First-principles data

| crystal | space group | case | theory | remark | surface energy [J/m2] | measured |
|---|---|---|---|---|---|---|
| (11-20)-oriented IrPtAl3 surface | P3m1 | 4.2 Å film | DFT-PBE | - | 1.56 | - |
| YbH2 | Pnma | (100) surface, 11.3 Å film | PET-OMat-S (machine-learned potential) | - | 0.45 | - |
| Zr2Ag | I4/mmm | (001) surface, 6.0 Å film | PW91 | doubtful: it includes the strain energy of another functional's geometry | 2.22 | - |
| (0 1 0)-oriented NiSb2 surface | Pnnm | 6.4 Å film | DFT-PBE | - | 0.84 | - |
| (1 0 0)-oriented Au5Ag surface | C2/m | 14.3 Å film | WC | doubtful: it includes the strain energy of another functional's geometry | 0.97 | - |
| (0 1 0)-oriented orthorhombic PdSi surface | - | 6.9 Å film | DFT-PBE | doubtful: it includes the strain energy of another functional's geometry | 1.49 | - |
| (10-10)-oriented SiC surface | P6_3/mmc | 12.4 Å film | DFT-PBEsol | - | 3.30 | SiC (phase not stated): mean surface energy = 2.8 J/m² (ceramic) |
| (0 0 1)-oriented face-centered cubic Cd surface | - | 13.5 Å film | SCAN | doubtful: it includes the strain energy of another functional's geometry | 0.69 | Cd (phase not stated): mean surface energy = 0.67 J/m² (573 K) |
| (0 1 0)-oriented MgFeF4 surface | Cmmm | 10.3 Å film | DFT-PBEsol | - | 0.61 | - |
| (1 1 0)-oriented NbCoPb surface | F-43m | 8.5 Å film | DFT-PBEsol | - | 1.97 | - |
| (0 1 0)-oriented Ba2PdO3 surface | Immm | 8.3 Å film | DFT-PBE | - | 0.79 | - |
| (0 1 0)-oriented Ga2AsCl surface | Pmn2_1 | 8.4 Å film | DFT-PBEsol | doubtful: the cell's symmetry or starting geometry may have kept it from a lower structure | 0.66 | - |
| CaF2 | Pmc21 | (010) surface, 8.3 Å film | DFT-PBE | - | 0.63 | CaF2 (fluorite, Fm-3m): surface energy = 0.45 J/m² (controlled cleavage) |
| purple gold (AuAl2) | - | (1 1 1) surface, 13.9 Å film | PET-OMAD-S (machine-learned potential) | - | 1.07 | - |
| CuZn | R-3m | (11-20) surface, 7.9 Å film | PBE+D3 | doubtful: it includes the strain energy of another functional's geometry | 1.88 | - |
| (11-20)-oriented GeSiCSn surface | R3m | 3.8 Å film | DFT-PBEsol | doubtful: it includes the strain energy of another functional's geometry | 0.91 | - |
| (0 0 1)-oriented fcc Ru surface | - | 9.4 Å film | PET-OMAD-S (machine-learned potential) | - | 3.31 | - |
| (0 1 0)-oriented HfVO4 surface | Cmmm | 6.7 Å film | PET-OMat-S (machine-learned potential) | - | 0.67 | - |
| (11-20)-oriented SrTiNi2Sb2 surface | R3m | 8.6 Å film | MACE-MPA-0 (machine-learned potential) | - | 1.04 | - |
| (1 0 0)-oriented Cd2MgSe3 surface | I-4m2 | 4.3 Å film | DFT-PBEsol | - | 0.34 | - |
| (11-20)-oriented WZ AlAs surface | - | 6.0 Å film | PET-OMat-S (machine-learned potential) | - | 0.67 | - |
| (11-20)-oriented hexagonal CdTe surface | - | 4.7 Å film | DFT-PBE | - | 0.15 | - |
| (11-20)-oriented ordered Mg0.4Hg0.2Zn0.4Te surface | R3m | 9.1 Å film | DFT-PBE | - | 0.21 | - |
| (0 1 0)-oriented InI surface | Cmcm | 6.2 Å film | MACE-MPA-0 (machine-learned potential) | - | 0.04 | - |
| (1 0 0)-oriented YSc4N5 surface | C2/m | 14.1 Å film | PET-OMAD-S (machine-learned potential) | - | 2.99 | - |
| (0 0 1)-oriented AgP2 surface | P2_1/c | 14.2 Å film | PET-OMAD-S (machine-learned potential) | - | 1.07 | - |
| CdS | P63mc | (10-10) surface, 7.3 Å film | PET-MAD-S 1.6 (machine-learned potential) | - | 0.47 | - |
| (0 0 1)-oriented B20 NiSi surface | P2_13 | 11.2 Å film | PET-MAD-S 1.6 (machine-learned potential) | - | 0.94 | - |
| (11-20)-oriented HfMoFe2Sb2 surface | R3m | 8.4 Å film | RPBE+U | doubtful: it includes the strain energy of another functional's geometry | 1.61 | - |
| (1 0 0)-oriented ordered Zr0.5Ti0.5O2 surface | P2_1 | 9.9 Å film | SevenNet-l3i5+D3(BJ) (machine-learned potential) | - | 1.53 | - |
| (1 0 1)-oriented SrFe2As2 surface | I4/mmm | 11.3 Å film | PET-OMat-S (machine-learned potential) | - | 0.91 | - |
| (11-20)-oriented NbSiC2 surface | R3m | 8.0 Å film | DFT-PBE | - | 1.69 | - |